We ran HSE06 on SnPtS4 in P-4m2 and found that its theoretical min. direct gap is 2.505 eV.